Computed values

We ran r2SCAN on FeMnPt6 in Fm-3m and found that its bulk modulus B is 235 GPa.
We ran PBE0@PBE on GeO6Si2 in C222 and found that its computed bandgap is 7.3 eV.
When BiPb2 in P6/mmm is calculated with LAK (remark: doubtful), the near-Fermi-level density of states (DOS, window half-width ≈ 0.2 eV) is 0.684 states/eV per atom and the Fermi velocity averaged over the Fermi surface is 9.296 10⁵ m/s.
When ordered MoS0.25Se1.25Te0.5 in P3m1 ((0001)-plane biaxial strain: +0.8%) is calculated with GLLB-SC, the computed minimum direct energy gap is 1.071 eV.